DFT results

Q: What does PW6B95-D3(BJ)//ωB97X-D3(BJ) give for gaseous MoBrCl3 (remark: the singlet is spin-contaminated, so the true gap may be twice this)?
A: The spin-state splitting (singlet minus triplet) is 32.1 kJ mol⁻¹.

Task: estimate the harmonic transition-state theory on optB88-vdW//rev-vdW-DF2 result for the reaction HCl* → Cl* + H* on Al-terminated γ-TiAl(110) precovered with 11.0 Cl per nm² (1.37 nm² cell) (remark: the same calculation in rev-vdW-DF2 missed its lab check on clean surfaces' barriers; the surface itself rearranges; the layer rearranges into a lower form than its reference; the layer has a lower arrangement that the search missed; counts from the reactant's rearranged layer; the top may be too high, as its layer is in a higher form than the reactant's; may include a further rebuilding of the surface; the layer is metastable).
Answer: base-10 logarithm of the forward reaction rate constant in s⁻¹ at 200 °C -13.6, base-10 logarithm of the forward reaction rate constant in s⁻¹ at 300 °C -9.3 and base-10 logarithm of the forward reaction rate constant in s⁻¹ at 400 °C -6.2

Q: What does DFT-HSE06 give for the tetragonal (P42/nmc) phase of Hf0.75Zr0.25O2 doped with Gd on 12.5% of cation sites, with 3.12% of the O sites vacant for charge compensation (no applied stress, one SQS realization with cell contents Hf21Zr7Gd4O62) (remark: the same calculation in r2SCAN+rVV10 missed its lab check; the tetragonal cell is distorted, and is tetragonal only on average; the cell is held, and may deform if free; linear only in small fields; nearer to cubic than to tetragonal)?
A: The mean static k value at fixed strain is 26.7, the ε_min^S (static, smallest principal value) is 24.4, the intermediate principal static dielectric constant at constant strain is 26.6 and the largest principal low-frequency dielectric constant, clamped (fixed strain) is 28.9.

Task: estimate the transition-state theory on r²SCAN+rVV10 with PBEsol's prefactor result for a single W adatom on 1 ML pseudomorphic Ir/Rh(111) (remark: not checked against measurements; the program warned about an electronic state; the slab's magnetism may be an artefact; the added element's arrangement is assumed).
Answer: rate constant k_hop(25 °C) per path, easiest direction 260 s⁻¹, rate constant k_hop(100 °C) per path, easiest direction 27000 s⁻¹, rate constant k_hop(250 °C) per path, easiest direction 5.5e+06 s⁻¹ and rate constant k_hop(400 °C) per path, easiest direction 1.1e+08 s⁻¹

Q: What does HSE06-D3//r²SCAN+rVV10 give for W(CO)6 on free-standing monolayer MoS2 with 1/16 of the top-layer S atoms removed (coverage 0.72 per nm², reacted: split into WC5O5 (unbound) and CO (on Mo), 1 W-C bond opened and 1 W-O bond formed) (remark: not checked against measurements; other products may be lower)?
A: The adsorption energy of the reacted state relative to the gas-phase molecule (negative if exothermic) is -1.13 eV.

Q: What does DD-PBE0 on HSE06 geometries give for the lithium-carbon pair (LiAl–CN) in wurtzite AlN in P63mc, hexagonal (charge -2, spin 1/2, about C3v symmetry, nucleus: N with 3 Al at 1.82 to 1.83 Å and 1 Li at 1.99 Å, 3.33 Å from the atom with the most spin, mean of 3 alike)?
A: The ¹⁴N isotropic hyperfine coupling constant is 2.98 MHz, the nitrogen-14 anisotropic hyperfine parameter (A∥ − a)/2 is 0.99 MHz, the C_Q(¹⁴N) is -0.64 MHz and the net spin within the atom's Voronoi cell is 0.017 electrons.

Q: What does DFT-HSE06 give for oxygen-site phosphorus (PO) in cubic Sc2O3?
A: The shortest P–O bond length, q = +7 is 1.52 angstrom and the P off-site displacement, q = +7 is 2.19 angstrom.

Q: What does HSE06 on r²SCAN+rVV10 geometries give for Ca/Ti co-substituted wurtzite Al0.67Sc0.33N with cation-site fractions of 8.33% Ca and 8.33% Ti (unstressed, one Al24Sc16Ti4Ca4N48 SQS, uniform polarity inversion across the flat-layer hexagonal state)?
A: The computed E_gap (at the transition state) is 2.0 eV.

Q: What does ωB97M-V/SMD//B3LYP-D4 give for the aqueous cleavage of the Si-O bond of SiF3-OSi(OH)3 (a cluster model of SiO2) by OH⁻ (no further explicit waters, etchant at 1 mol/L, associative path) (remark: this method missed its lab check; with so few waters the barrier may be far off)?
A: The ΔG‡ at 25 °C (maximum rise in G from the reactants or any prior minimum) is 86.7 kJ mol⁻¹ and the log₁₀(k_TST/s⁻¹) per bond (25 °C, [etchant] = 1 M) is -2.4.

Q: What does r²SCAN ΔSCF on r²SCAN+rVV10 geometries give for a surface Si atom (bonded to N and 2 Si, and to O of the adsorbate; 1.6 Å below the adsorbate-free surface's top heavy atom) beside reacted N2O (split into N2 (with no bond to the surface) and O (on Si)) on NH2- and H-passivated Si(100)-2×1 (one of each per dimer, NH2 lining one side of the row and H the other) (surface concentration Γ = 0.85 nm⁻²) (remark: other products may be lower)?
A: The binding energy E_b of the silicon 2p3/2 level with respect to the vacuum level of the surface without adsorbates (calibrated to one measured line) is 104.69 eV, the E_B(Si 2p3/2) − E_B(substrate Si 2p3/2) is 1.45 eV, the initial-state contribution to the substrate-referenced silicon 2p3/2 binding-energy shift is 0.72 eV and the final-state contribution to the Si 2p3/2 core-level shift relative to the substrate peak is 0.73 eV.

Q: What does rev-vdW-DF2 give for a 5-atom Mg cluster on bare GaAs(110) (lowest form found, unreacted with the surface) (remark: the same calculation in r2SCAN+rVV10 missed its lab check; a larger cell may hold a lower, longer shape; a cluster changed between flat and heaped in this method; the flat form isn't level)?
A: The energy to remove one atom from the cluster as an isolated adatom is 0.42 eV.

Q: What does HSE06 (relaxed in HSE06) give for O_i in a-In-Ga-Zn-O (In:Ga:Zn = 2:1:2) (at a site where it rests at charge 0 as a peroxide ion, with O bonded to Ga at 1.97 Å, In at 2.24 Å, and O bonded to Zn at 1.98 Å, Zn at 2.00 Å, Zn at 2.43 Å, Fermi level at the conduction band minimum, against ½O2) (remark: a learned potential made the glass; not checked against measurements, and a related check on crystals missed; one site in one model; a lower form exists)?
A: The E_f (q = -2) is -0.91 eV.